Calculated properties

formula; functional; Poisson's ratio from the Hill-averaged bulk and shear moduli; longitudinal acoustic velocity (polycrystalline average) [km s⁻¹]; isotropic aggregate V_S [km s⁻¹]; θ_D^el [K]
B2 ScRu; LDA; 0.340; 5.647; 2.781; 373.2